r²SCAN+rVV10 gives N2O adsorbed on bare rutile SnO2(110) (coverage 0.78 per nm², intact) a shortest bond from adsorbate N to surface Sn of 2.44 angstrom, a largest Δr(N–O) upon adsorption of -0.020 angstrom and a maximum change in N–N bond length upon adsorption of 0.003 angstrom.